NaBrCl2 (P6_3/mmc) by DFT (PBEsol) (remark: doubtful) => orientationally averaged effective hole mass (harmonic average) 2.145 m_e
Ba2SrV2O8 (R-3m) by HSE06 hybrid DFT (remark: doubtful: the cell and its end members may not have kept one structure) => enthalpy of mixing ΔH_mix from the R-3m end members Ba3V2O8 and Sr3V2O8 13.61 meV per atom
CsCaCuSe2 (Cmme) by DFT-LDA (remark: doubtful: it includes the strain energy of another functional's geometry) => formation energy from the elements -1.1 eV per atom
LaCuPdIn (R3m), using the LaPtPdIn cell parameters by HSE06 hybrid DFT => N(E) within ~0.2 eV of EF 0.635 states/eV per atom, average band velocity magnitude at EF 5.372 10⁵ m/s
AlPbTe3 (P-31m) by rev-vdW-DF2 => minimum optical phonon frequency ω_min at the Γ point (imaginary modes negative) -33.83 cm⁻¹
chalcopyrite cadmium silicon arsenide (I-42d), applied [110]–[001] shear of +1.5% by r2SCAN meta-GGA => minimum optical phonon frequency ω_min at the Γ point (imaginary modes negative) 51.07 cm⁻¹
Li2ReBr6 (R-3) by rVV10 (remark: not the ground state) => V/N 26 Å³/atom
AsOF (P-1) by SevenNet-l3i5+D3(BJ) (machine-learned potential) (remark: without LO-TO splitting) => highest phonon wavenumber at q = 0 (without LO–TO splitting) 678 cm⁻¹
Sn2Ge2S3Se (Cm), (001) biaxial strain, ε = +1% by DFT (PBEsol) => minimum optical phonon frequency ω_min at the Γ point (imaginary modes negative) 53.54 cm⁻¹
ZrSnSe4 (P-1) by r2SCAN+D3(BJ) => a 3.793 Å, b-axis lattice constant 6.683 Å, lattice parameter c 7.212 Å, ρ 5.566 g cm⁻³, mean NN distance 2.690 Å, mean nearest-neighbour (NN) distance of zirconium for a coordination number of 6 2.704 Å
Ti2PtNiAl2 (P-6m2) by DFT (PBEsol) => formation energy from the elements -0.7 eV per atom
Mg2SSe (R-3m), +1% biaxial strain in the (0001) plane by HSE06 hybrid DFT => theoretical energy gap 2.9 eV
ScTiAl6 (P4/mmm) by DFT (PBEsol) => V/N 16 Å³/atom
WNbS2Se2 (Amm2) by HSE03 => N(E) within ~0.4 eV of EF 0.405 states/eV per atom
Mo2Ni (I4/mcm) by r2SCAN meta-GGA => minimum optical phonon frequency ω_min at the Γ point (imaginary modes negative) 136.8 cm⁻¹
NbCoNiSi2 (I-4m2) by DFT (PBEsol) => minimum optical phonon frequency ω_min at the Γ point (imaginary modes negative) 156.7 cm⁻¹
Sr2OIBr (Ima2), (100) biaxial strain, ε = -0.75% by HSE06 hybrid DFT => theoretical energy gap 4.7 eV
Sc2SbTe (P4/mmm) by rSCAN => formation energy from the elements -1.2 eV per atom
KSnFI2 (P21/m), +3% biaxial strain in the (001) plane by PBEsol+D3 => theoretical min. direct gap 2.378 eV
Ta2WSiC4 (P3m1), (0001) biaxial strain, ε = -0.8% by OFR2 => V/N 13 Å³/atom
CsI2 (C2/m), applied [010]–[100] shear of +2.25% by r2SCAN meta-GGA => strain energy 0.209 meV per atom, shear stress 0.053 GPa
CdGa2Se3Te (P1) by r2SCAN meta-GGA => average electron effective mass 0.16 m_e
LaGaF6 (R-3) by AM05 (remark: doubtful) => average electron effective mass 8.36 m_e
Mg2InBi (P4/mmm) by HSE06 hybrid DFT => theoretical energy gap 0.0 eV
NaLa2TaO6 (P2_1/c), (010) biaxial strain, ε = -2.4% by rev-vdW-DF2 => theoretical min. direct gap 4.040 eV
Na2Cu2HfTe4 (C2/m) by BEEF-vdW => formation energy from the elements -0.6 eV per atom
MoInO4 (Cmmm) by MGGAC => magnetic moment per atom 0.2 μ_B/atom
ZrCu2Ga (Fm-3m), under uniaxial strain of -2.25% in the [111] direction by SCAN+rVV10 => N(E) within ~0.2 eV of EF 0.271 states/eV per atom, average band velocity magnitude at EF 8.110 10⁵ m/s, strain energy 3.347 meV per atom, uniaxial stress σ (positive in tension) -4.637 GPa
InClBr2 (P1) by r2SCAN+D3(BJ) => minimum optical phonon frequency ω_min at the Γ point (imaginary modes negative) 56.28 cm⁻¹
ordered In0.25Al0.75P (Amm2), under 3 GPa by HSE06 hybrid DFT => theoretical min. direct gap 2.118 eV
MgBeHg2Te4 (I-42m) by HSE06 hybrid DFT => theoretical min. direct gap 1.405 eV, orientationally averaged effective hole mass (harmonic average) 0.217 m_e
NaMg2Cd2P3 (R-3m) by HSE06 hybrid DFT => theoretical min. direct gap 1.379 eV